{"compound": "gaseous MnCp(CO)2(OH2)", "system": "name: aquadicarbonyl(cyclopentadienyl)manganese", "method": "ωB97M-V//ωB97X-D3(BJ)", "change in the cation's energy on relaxing from the neutral's geometry [eV]": -0.55}
{"compound": "gaseous Ge(hmds)2", "system": "name: bis(bis(trimethylsilyl)amido)germanium", "method": "ωB97M-V//ωB97X-D3(BJ)", "change in the cation's energy on relaxing from the neutral's geometry [eV]": -0.62, "change in the anion's energy on relaxing from the neutral's geometry [eV]": -0.55}
{"compound": "gaseous Mg(OH)(acac)", "system": "name: (acetylacetonato)(hydroxo)magnesium", "method": "ωB97M-V//ωB97X-D3(BJ)", "change in the cation's energy on relaxing from the neutral's geometry [eV]": -0.39}
{"compound": "gaseous MoCl5(NiPr2)", "system": "name: pentachloro(diisopropylamido)molybdenum", "method": "ωB97M-V//ωB97X-D3(BJ)", "remark": "spin-contaminated; the ion is at best metastable", "change in the cation's energy on relaxing from the neutral's geometry (the cation is rearranged) [eV]": -0.66}